Calculated properties

With PBE0-D3(BJ)/SMD//B3LYP-D4, we obtain for the aqueous reaction HF + SiF3(OP(O)(OH)2) → SiF4 + H3PO4 (undissociated molecules at 1 mol/L in pure water, no explicit solvent) (remark: checked against only a few measurements; the continuum hydrates HF too weakly) a Δ<sub>r</sub>G(25 °C) of -34.7 kJ/mol.
Calculations on the aqueous reaction HCl + In(OH)2(NHInF(OH)(H2O))(H2O) → In(OH)2(NH2)(H2O) + InFCl(OH)(H2O) (undissociated molecules at 1 mol/L in pure water, no explicit solvent) with ωB97M-V/C-PCM//B3LYP-D4 (remark: checked against only a few measurements) yield a Δ<sub>r</sub>G(25 °C) of -74.8 kJ/mol.
Calculations on the conversion of HCl and GaCl<sub>2</sub>(SbH<sub>2</sub>)(H<sub>2</sub>O) to GaCl<sub>3</sub>(H<sub>2</sub>O) and SbH<sub>3</sub> in an aqueous medium (in pure water, 1 M undissociated molecules, continuum solvation only) with PBE0-D3(BJ)/SMD//B3LYP-D4 (remark: checked against only a few measurements) yield a Δ<sub>r</sub>G(25 °C) of -41.2 kJ/mol.
Calculations on the aqueous reaction H2O2 + GaCl2(SbH2)(H2O) → H2O + GaCl2(OSbH2)(H2O) (undissociated molecules at 1 mol/L in pure water, no explicit solvent) with DLPNO-CCSD(T)/CBS//B3LYP-D4 plus ωB97M-V/SMD solvation (remark: checked against only a few measurements) yield a Δ<sub>r</sub>G(25 °C) of -353.5 kJ/mol.
Calculations on the conversion of H<sub>2</sub>O<sub>2</sub> and GeH<sub>2</sub>(GeH<sub>3</sub>)<sub>2</sub> to H<sub>2</sub>O and GeH(OH)(GeH<sub>3</sub>)<sub>2</sub> in an aqueous medium (in pure water, 1 M undissociated molecules, continuum solvation only) with ωB97M-V/SMD//B3LYP-D4 (remark: checked against only a few measurements) yield a Δ<sub>r</sub>G(25 °C) of -351.1 kJ/mol and a ΔE<sub>elec</sub> of reaction of -367.5 kJ/mol.
With DLPNO-CCSD(T)/CBS//B3LYP-D4 plus ωB97M-V/SMD solvation, we obtain for the reaction of [B(OH)<sub>4</sub>]⁻ with H<sub>2</sub>O<sub>2</sub> in water to give [B(OH)<sub>3</sub>(OOH)]⁻ and H<sub>2</sub>O (in pure water, 1 M undissociated molecules, continuum solvation only) (remark: checked against only a few measurements) a Δ<sub>r</sub>G(25 °C) of -14.7 kJ/mol.
With DLPNO-CCSD(T)/CBS//B3LYP-D4 plus ωB97M-V/SMD solvation, we obtain for the aqueous reaction CH3COOH + In(OH)2(OIn(OH)2(H2O))(H2O) → In(OH)2(OC(O)(CH3))(H2O) + In(OH)3(H2O) (in pure water, 1 M undissociated molecules, continuum solvation only) (remark: checked against only a few measurements) a Δ<sub>r</sub>G(25 °C) of 9.0 kJ/mol.
With ωB97M-V/SMD//B3LYP-D4, we obtain for the aqueous reaction H2O2 + SiH2(OH)(SiH2F) → H2O + SiH2(OH)(OSiH2F) (undissociated molecules at 1 mol/L in pure water, no explicit solvent) (remark: checked against only a few measurements) a Δ<sub>r</sub>G(25 °C) of -570.6 kJ/mol and a ΔE<sub>elec</sub> of reaction of -589.7 kJ/mol.
With r²SCAN-D4/SMD//B3LYP-D4, we obtain for the aqueous reaction HCl + Si(OH)4 → H2O + SiCl(OH)3 (undissociated molecules at 1 mol/L in pure water, no explicit solvent) (remark: checked against only a few measurements) a Δ<sub>r</sub>G(25 °C) of 9.4 kJ/mol.
With DLPNO-CCSD(T)/CBS//B3LYP-D4 plus ωB97M-V/SMD solvation, we obtain for the aqueous reaction H2SO4 + In(OH)2(PH2)(H2O) → S(O)2(OH)(OIn(OH)2(H2O)) + PH3 (undissociated molecules at 1 mol/L in pure water, no explicit solvent) (remark: checked against only a few measurements) a Δ<sub>r</sub>G(25 °C) of -61.0 kJ/mol.
Calculations on the conversion of H<sub>2</sub>O<sub>2</sub> and Ge(OH)<sub>3</sub>(OSiH<sub>3</sub>) to Ge(OH)<sub>3</sub>(OOH) and SiH<sub>3</sub>(OH) in an aqueous medium (in pure water, 1 M undissociated molecules, continuum solvation only) with DLPNO-CCSD(T)/CBS//B3LYP-D4 plus ωB97M-V/SMD solvation (remark: checked against only a few measurements) yield a Δ<sub>r</sub>G(25 °C) of 21.1 kJ/mol.
Calculations on the conversion of H<sub>3</sub>PO<sub>4</sub> and Ge(OH)<sub>3</sub>(OGeF<sub>3</sub>) to P(O)(OH)<sub>2</sub>(OGeF<sub>3</sub>) and Ge(OH)<sub>4</sub> in an aqueous medium (in pure water, 1 M undissociated molecules, continuum solvation only) with r²SCAN-D4/SMD//B3LYP-D4 (remark: checked against only a few measurements) yield a Δ<sub>r</sub>G(25 °C) of 15.2 kJ/mol.
With r²SCAN-D4/SMD//B3LYP-D4, we obtain for the aqueous reaction H2O + Si(OH)2(NHSiH3)(OP(O)(OH)2) → SiH3(NH2) + Si(OH)3(OP(O)(OH)2) (in pure water, 1 M undissociated molecules, continuum solvation only) (remark: checked against only a few measurements) a Δ<sub>r</sub>G(25 °C) of -37.9 kJ/mol.
With PBE0-D3(BJ)/SMD//B3LYP-D4, we obtain for the aqueous reaction Si(OH)3(CH=CH2) + H2O → CH2(=CH2) + Si(OH)4 (in pure water, 1 M undissociated molecules, continuum solvation only) (remark: checked against only a few measurements) a Δ<sub>r</sub>G(25 °C) of -96.8 kJ/mol.
With LC-ωPBE-D3(BJ)/SMD//B3LYP-D4, we obtain for the conversion of Si(OH)<sub>2</sub>(CH<sub>3</sub>)(OSiH<sub>3</sub>) and HF to CH<sub>4</sub> and SiF(OH)<sub>2</sub>(OSiH<sub>3</sub>) in an aqueous medium (in pure water, 1 M undissociated molecules, continuum solvation only) (remark: checked against only a few measurements; the continuum hydrates HF too weakly) a Δ<sub>r</sub>G(25 °C) of -126.3 kJ/mol.
With ωB97M-V/SMD//B3LYP-D4, we obtain for the aqueous reaction Si(CH3)3(OSiH3) + HCl → SiCl(CH3)3 + SiH3(OH) (undissociated molecules at 1 mol/L in pure water, no explicit solvent) (remark: checked against only a few measurements) a Δ<sub>r</sub>G(25 °C) of -6.8 kJ/mol and a ΔE<sub>elec</sub> of reaction of -7.4 kJ/mol.